| compound | space group | case | theory | remark | result |
|---|---|---|---|---|---|
| As₄OSSe₄ | Cm, #8 | - | AK13 | - | average electron effective mass 0.53 m_0 |
| Si2GeSn | Cm | -1.5% uniaxial strain along [010] | PET-OMAD-S (machine-learned potential) | without LO-TO splitting | highest phonon wavenumber at q = 0 (without LO–TO splitting) 433 cm^-1 |
| Al₃P₂Sb | P3m1, #156 | -1.6% uniaxial strain along [11-20] | TPSS | - | volume per atom 23 Å³ per atom |
| Y3Au2 | Cmmm | - | LDA | - | computed bandgap 0.0 eV |